{"formula": "orthorhombic Y3Hf3CoHg2", "sg": "Amm2", "case": "neutral yttrium-on-mercury antisite defect, 27-atom cell, from the pure elements", "xc": "DFT-PBEsol", "defect formation energy [eV]": 1.4}
{"formula": "pyrochlore La2Ti2O7", "case": "neutral titanium vacancy defect, 44-atom cell, from the pure elements", "xc": "DFT-r2SCAN", "defect formation energy [eV]": 16.7}
{"formula": "W2Mo2S3Se5", "sg": "P3m1", "case": "neutral W-on-Mo antisite (next to 3 S and 3 Se), 36-atom cell, from the pure elements", "xc": "PET-OMat-S+D3(BJ) (machine-learned potential)", "defect formation energy [eV]": 0.3}
{"formula": "theta-Al2O3", "sg": "C2/m", "case": "neutral Al vacancy (6-fold site), 30-atom cell, Al-rich", "xc": "PET-OMat-S (machine-learned potential)", "defect formation energy [eV]": 12.3}
{"formula": "rhombohedral Hf2Ti2C3N", "sg": "R3m", "case": "neutral carbon-on-nitrogen antisite defect, 32-atom cell, from the pure elements", "xc": "DFT-PBEsol", "defect formation energy [eV]": 2.1}
{"formula": "cubic SiO2", "sg": "P2_13", "case": "neutral silicon vacancy defect (site 1 of 2), 24-atom cell, Si-rich", "xc": "DFT-PBE", "defect formation energy [eV]": 16.0}
{"formula": "trigonal ordered Hf0.5Zr0.5N", "sg": "P-3m1", "case": "neutral hafnium vacancy defect (site 1 of 2), 36-atom cell, from the pure elements", "xc": "MACE-MPA-0 (machine-learned potential)", "defect formation energy [eV]": 2.3}
{"formula": "rhombohedral ZnTlGaO4", "sg": "R3m", "case": "neutral oxygen vacancy defect (next to 1 Ga), 28-atom cell, from the pure elements", "xc": "SevenNet-l3i5 (machine-learned potential)", "defect formation energy [eV]": 2.5}
{"formula": "monoclinic WMoP2As2", "sg": "Cm", "case": "neutral arsenic-on-tungsten antisite defect, 36-atom cell, from the pure elements", "xc": "DFT-PBEsol", "defect formation energy [eV]": 3.0}
{"formula": "KFeSe2", "sg": "C2", "case": "neutral Se vacancy, 32-atom cell, from the pure elements", "xc": "DFT-PBE", "remark": "doubtful: it includes the strain energy of another functional's geometry", "defect formation energy [eV]": 2.2}
{"formula": "AlB2-type MgB2", "sg": "P6/mmm", "case": "neutral B vacancy, 24-atom cell, B-rich", "xc": "DFT-PBE", "remark": "doubtful: it includes the strain energy of another functional's geometry", "defect formation energy [eV]": 2.0}
{"formula": "trigonal TiSiC2", "sg": "P3m1", "case": "neutral native titanium interstitial, 36-atom cell, from the pure elements", "xc": "DFT-PBEsol", "defect formation energy [eV]": 1.7}
{"formula": "trigonal Cd3Hg3Se2Te4", "sg": "P3m1", "case": "neutral mercury vacancy defect (site 3 of 3), 36-atom cell, from the pure elements", "xc": "SevenNet-0 (machine-learned potential)", "defect formation energy [eV]": 1.0}
{"formula": "trigonal Ga3AsSb2", "sg": "P3m1", "case": "neutral native gallium interstitial, 24-atom cell, from the pure elements", "xc": "DFT-PBE", "defect formation energy [eV]": 1.5}
{"formula": "rhombohedral ZnCdC2O6", "sg": "R-3", "case": "neutral native carbon interstitial, 40-atom cell, from the pure elements", "xc": "DFT-r2SCAN", "remark": "doubtful: it includes the strain energy of another functional's geometry", "defect formation energy [eV]": 4.0}
{"formula": "α-Sn", "sg": "Fd-3m", "case": "neutral copper at an interstitial site, 32-atom cell, from the pure elements", "xc": "DFT-PBE", "remark": "doubtful: it includes the strain energy of another functional's geometry", "defect formation energy [eV]": 1.5}